Calculated properties

* (012) HgTeSe2 surface [P2_1/c]: r2SCAN+rVV10 E_surf 0.34 J m-2
* TaIr5Al4 [P4/mmm], (105) surface: r2SCAN+rVV10 E_surf 2.60 J m-2
* Mg3Ag4Sn [P4/mmm], (112) surface: r²SCAN E_surf 0.76 J m-2
* (30-32) YPdSn surface [P-62m]: r²SCAN E_surf 1.16 J m-2